{"formula": "a-InZnO (In:Zn = 1:2)", "case": "Zn atom (bonded to 5 O; to 4 O without the defect; 3.87 Å from the defect) at an O vacancy (charge 0; the missing O was bonded to 1 In and 3 Zn; nearest metals In at 1.9 Å, Zn at 2.0 Å, Zn at 2.5 Å, Zn at 2.6 Å and Zn at 3.3 Å)", "xc": "LAK on r2SCAN geometries", "remark": "such values missed their lab check; a learned potential made the glass; the structure isn't a minimum in HSE06; includes a lasting rearrangement of the glass", "QCC C_Q for Zn-67 [MHz]": 9.8}